First-principles data

* LaN (lanthanum nitride) [Pmmn, orthorhombic]: r2SCAN shifted to the HSE06 gap long-wavelength limit of the optical refractive index n∞ 2.99, optical permittivity ε_opt 8.96, refractive index at 589 nm 2.82, Δn (long-wavelength limit) 0.154, optical anisotropy Δn (589 nm) 0.146, photon energy at which the direct absorption coefficient reaches 1 μm⁻¹ 1.11 eV
* SrPb(OH)2Br2 [Cm]: r2SCAN shifted to the HSE06 gap long-wavelength limit of the optical refractive index n∞ 1.94, optical permittivity ε_opt 3.75, refractive index at 589 nm 1.99, Δn (long-wavelength limit) 0.095, optical anisotropy Δn (589 nm) 0.115, reciprocal dispersive power 23
* α-gallium oxyhydroxide: r2SCAN shifted to the HSE06 gap long-wavelength limit of the optical refractive index n∞ 1.80, optical permittivity ε_opt 3.25, refractive index at 589 nm 1.82, Δn (long-wavelength limit) 0.008, optical anisotropy Δn (589 nm) 0.007, reciprocal dispersive power 59 [experiment: refractive index 1.84 (orthorhombic)]
* CdIrBr6 [C2/m]: r2SCAN+rVV10 shifted to the HSE06 gap long-wavelength limit of the optical refractive index n∞ 2.50, optical permittivity ε_opt 6.25, refractive index at 589 nm 1.82, Δn (long-wavelength limit) 0.475, optical anisotropy Δn (589 nm) 0.499, photon energy at which the direct absorption coefficient reaches 1 μm⁻¹ 1.11 eV
* C13H7Cl2FO2 [P21]: r2SCAN+rVV10 shifted to the HSE06 gap long-wavelength limit of the optical refractive index n∞ 1.81, optical permittivity ε_opt 3.28, refractive index at 589 nm 1.87, Δn (long-wavelength limit) 0.373, optical anisotropy Δn (589 nm) 0.427, reciprocal dispersive power 19
* C16H20N10O8Zn [P-1, triclinic]: r2SCAN+rVV10 shifted to the HSE06 gap long-wavelength limit of the optical refractive index n∞ 1.66, optical permittivity ε_opt 2.74, refractive index at 589 nm 1.69, Δn (long-wavelength limit) 0.324, optical anisotropy Δn (589 nm) 0.365, reciprocal dispersive power 26
* Bi2 Ca1 Hf1 O6 [R3, rhombohedral]: r2SCAN shifted to the HSE06 gap long-wavelength limit of the optical refractive index n∞ 2.21, optical permittivity ε_opt 4.89, refractive index at 589 nm 2.29, Δn (long-wavelength limit) 0.041, optical anisotropy Δn (589 nm) 0.051, reciprocal dispersive power 22
* Cs3 F9 Mg1 Pb2 [P-3m1, trigonal]: r2SCAN shifted to the HSE06 gap + spin-orbit coupling long-wavelength limit of the optical refractive index n∞ 1.67, optical permittivity ε_opt 2.79, refractive index at 589 nm 1.70, Δn (long-wavelength limit) 0.007, optical anisotropy Δn (589 nm) 0.008, reciprocal dispersive power 33